| Crystal | Symmetry | Functional | Remark | Result |
|---|---|---|---|---|
| YPt4Au | F-43m | DFT-r2SCAN | - | average partial charge on yttrium by Bader partitioning 1.91 e; average partial charge on platinum by Bader partitioning -0.42 e; average partial charge on gold by Bader partitioning -0.24 e |
| Y3Rh2Ge3 | Cmcm | DFT-r2SCAN | - | optical absorption per unit volume of a small spherical particle in water between 400 and 700 nm 17 μm²/μm³; optical absorption per unit volume of a small spherical particle in water between 700 and 1350 nm 6.3 μm²/μm³ |
| LiClO4 | Pnma | DFT-r2SCAN | - | occupation n_3p per Cl atom 1.4; occupied Cl 3p band centre relative to the VBM -7.41 eV; occupation n_2p per O atom 4.7; occupied O 2p band centre relative to the VBM -2.83 eV |
| CaFeIrGe2 | I-4m2 | DFT-r2SCAN | - | formation energy -0.51 eV atom⁻¹ |
| VMnPd6 | P4/mmm | DFT-r2SCAN | metallic, and in good metals electrons carry most of the heat | carrier thermal conductivity LσT at room temperature calculated with PBEsol 26 W/m·K; K/G 2.53; longitudinal speed of sound 4.96 km/s; vt 2.52 km/s; average elastic wave velocity vm 2.83 km/s; Debye temperature θD 344 K; minimum lattice thermal conductivity κ_min 0.93 W/m·K |
| Gd2RhGa4Ge2 | I4/mmm | DFT-r2SCAN | - | plasma energy ħω_p 3.21 eV; square root of the mean-square Fermi velocity 5.26 ×10⁵ m/s; ρλ 26.9 ×10⁻¹⁶ Ω m²; lowest free-carrier plasma energy 2.26 eV; maximum plasma frequency 3.59 eV; resistivity–mean free path product along the best axis 21.6 ×10⁻¹⁶ Ω m² |
| PtAuZn2 | Pmmm | DFT-r2SCAN | - | stiffness matrix element C11 222 GPa; stiffness matrix element C12 153 GPa; stiffness matrix element C13 123 GPa; stiffness matrix element C22 197 GPa; stiffness matrix element C23 136 GPa; stiffness matrix element C33 236 GPa |
| SrPdGa2 | R-3m | DFT-r2SCAN | - | Sr-site Vzz -1.93 ×10²¹ V/m²; Sr quadrupolar asymmetry parameter ηQ 0.00; absolute value of eQV_zz/h at the strontium nucleus 14.2 MHz; frequency of the uppermost Sr NQR line 2.37 MHz; Pd-site Vzz 5.04 ×10²¹ V/m²; Pd quadrupolar asymmetry parameter ηQ 0.00 |